{"formula": "AuAg3", "sg": "Cmcm", "case": "(001) surface, 9.4 Å film", "xc": "rMS-RPBEl", "remark": "doubtful: it includes the strain energy of another functional's geometry", "specific surface energy [J/m²]": 0.75}
{"formula": "HfTiTa2Ge2", "sg": "I4mm", "case": "(100) surface, 3.8 Å film", "xc": "mBEEF", "remark": "doubtful: it includes the strain energy of another functional's geometry", "specific surface energy [J/m²]": 2.26}
{"formula": "artroeite (H2PbAlO2F3)", "case": "(010) surface, 11.6 Å slab", "xc": "SevenNet-l3i5 (machine-learned potential)", "specific surface energy [J/m²]": 0.46}
{"formula": "(11-20) Ca2RhAl surface", "sg": "R3m, rhombohedral", "case": "4.2 Å slab", "xc": "r2SCAN", "specific surface energy [J/m²]": 0.75}
{"formula": "(110) ZrCu2Ga surface", "sg": "Fm-3m, cubic", "case": "6.5 Å slab", "xc": "r²SCAN+SOC", "specific surface energy [J/m²]": 1.72}
{"formula": "(100) MgNi6In5 surface", "sg": "C2/m, monoclinic", "case": "13.1 Å slab", "xc": "PBEsol", "specific surface energy [J/m²]": 1.17}
{"formula": "(11-20) ordered Ba0.5Sr0.5O surface", "sg": "P-6m2, hexagonal", "case": "9.1 Å slab", "xc": "r²SCAN+D3(BJ)", "remark": "doubtful: it includes the strain energy of another functional's geometry", "specific surface energy [J/m²]": 1.06}
{"formula": "(100) La6Ag5Al surface", "sg": "Cmmm, orthorhombic", "case": "7.9 Å slab", "xc": "PET-MAD-S 1.6 (machine-learned potential)", "specific surface energy [J/m²]": 0.84}
{"formula": "(010) Mg8Au3Sn2 surface", "sg": "Cmmm, orthorhombic", "case": "20.5 Å slab", "xc": "PET-MAD-S 1.6 (machine-learned potential)", "specific surface energy [J/m²]": 0.79}
{"formula": "(100) SrFe2NAs surface", "sg": "Cmcm, orthorhombic", "case": "7.7 Å slab", "xc": "r2SCAN", "remark": "doubtful: the reference from which the result counts may be unsound", "specific surface energy [J/m²]": 0.80}
{"formula": "(110) Fe3CoPt4 surface", "sg": "P4/mmm, tetragonal", "case": "9.5 Å slab", "xc": "EAM (force field)", "specific surface energy [J/m²]": 2.65}
{"formula": "(010) FeCo2B surface", "sg": "Pnma, orthorhombic", "case": "13.0 Å slab", "xc": "PBEsol", "specific surface energy [J/m²]": 3.31}